{"compound": "ordered Rb₂S₀.₅Se₀.₅", "space_group": "#123", "system": "+1% biaxial strain in the (001) plane", "method": "PET-MAD-S 1.6+D3(BJ) (machine-learned potential)", "lowest Γ-point phonon frequency excluding acoustic modes (imaginary reported as negative) [cm-1]": 52.49}
{"compound": "Fe2TaGe", "space_group": "Fm-3m", "method": "SevenNet-0 (machine-learned potential)", "cell volume per atom [Å3/atom]": 13}